{"compound": "Ag4SbAs", "space_group": "P4mm, no. 99", "system": "+3% uniaxial deformation along [100], cell otherwise fixed", "method": "GGA-PBE", "average nearest-neighbor distance [Å]": 2.793, "distance from antimony to the closest atom in its first coordination shell [Å]": 2.774, "maximum distance from Sb to its first-shell neighbors [Å]": 3.057}
{"compound": "B20 NiSi", "space_group": "P213", "system": "+3.6% uniaxial strain along [111], other dimensions held", "method": "GGA-PBEsol", "average nearest-neighbor distance [Å]": 2.365, "distance from silicon to the closest atom in its first coordination shell [Å]": 2.353, "maximum distance from Si to its first-shell neighbors [Å]": 2.473}